Simulation summary

Crystal; Symmetry; Functional; Formation energy per atom [eV per atom]
ZrPd2Au; No. 139; HSE; -0.86
CdHg2Zn2Te5; R3m; SevenNet-0 (machine-learned potential); -0.36